Calculations on the third intermediate in the aqueous oxidation of the Ge-Si bond of GeH3-SiH3 (a cluster model of SiGe) by H2O2 with F⁻ (3 further explicit waters, etchant at 1 mol/L, its parts already together, multistep oxidation; at this point: with the bond broken and nothing in its place) with ωB97M-V/SMD//B3LYP-D4 yield an IAO charge on the central Ge atom of -0.36 e and an intrinsic atomic orbital (IAO) charge of the departing silicon of 1.07 e.